Simulation summary

[PBEsol at r²SCAN's lattice] bixbyite In2O3 [Ia-3, No. 206], N_{O}–Mg_{In} center, C1 geometry, q = +1: bond length N-O (at the defect) = 1.369 Å, mean distance from Mg to 2 O neighbours (for the defect's Mg) = 2.024 Å